Computed values

| Compound | Symmetry | Theory | Result |
|---|---|---|---|
| Li2TlCrF6 | C2/c | r2SCAN+U | local magnetic moment on Cr 2.40 Bohr magnetons |
| monoclinic CaCr(PO4)2 | No. 12 | r2SCAN+U | mean net atomic charge of Ca from Bader analysis 1.70 e; mean net atomic charge of Cr from Bader analysis 2.17 e; mean net atomic charge of P from Bader analysis 3.88 e; mean net atomic charge of O from Bader analysis -1.45 e |